DFT results

Q: What does rev-vdW-DF2//r2SCAN+rVV10 give for the reaction O-H* + ZrCl4 → O-ZrCl3* + HCl (first ligand exchange) on α-cristobalite SiO2(101) with 4.9 single silanols per nm² (1.63 nm² cell) (remark: not checked against measurements)?
A: The adsorption energy before reaction, E(adsorbed) − E(separated) is -0.94 eV, the reaction energy from separated reactants to separated products is -0.28 eV, the energy of reaction from isolated reactants to isolated products, at the best site identified is -0.49 eV, the E(adsorbed products) − E(separated reactants), before desorption is -0.46 eV and the energy cost of desorbing the gaseous product from the surface is 0.18 eV.

Task: estimate the ωB97M(2) with measured sublimation enthalpies result for the reaction MoCp(CO)2(NO)(g) + 5/2 CH3OH(g) → Mo(s) + CpH(g) + 9/2 HCHO(g) + NO(g) (remark: the same calculation in ωB97M-V missed its lab check).
Answer: ΔH_rxn(298 K) 5.12 eV

Q: What does PBEsol ΔSCF on r2SCAN geometries give for an aluminum-for-gallium substitution paired with a native oxygen interstitial (Al_Ga–O_i) in indium gallium zinc oxide in #10 (Ga and Zn ordered in rows, charge -2, atom: O with 1 Ga at 1.87 Å, 3 Zn at 1.98 to 2.15 Å and 1 O at 2.42 Å, part of the defect) (remark: such values missed their lab check)?
A: The O 1s binding energy minus its site-averaged value in the defect-free lattice is -1.98 eV.

Task: estimate the PBEsol ΔSCF on r2SCAN+rVV10 geometries result for a C atom (in CHO2; bonded to 2 O, and to Ru of the surface) of reacted HCOOH (split into CHO2 (on Ru) and H (on Ru)) on pristine ruthenium (0001) substrate (coverage = 0.99/nm2) (remark: not checked against measurements; other products may be lower).
Answer: C 1s core-electron binding energy shift (ΔCEBE) relative to C attached to H and 2 O in an isolated HCOOH molecule, after adding the adsorbate-free slab's work function -3.67 eV